Calculated properties

At the HSE06 on r2SCAN geometries level, an In atom (bonded to 5 O at 2.06 to 2.32 Å) in InGaZnO$_4$ (amorphous, low density, 5.53 g/cm³) (quenched sample no. 5, free of defects) (remark: such values missed their lab check, which had only other elements; a learned potential made the glass) shows an indium-115 quadrupolar coupling C_Q of 248 MHz.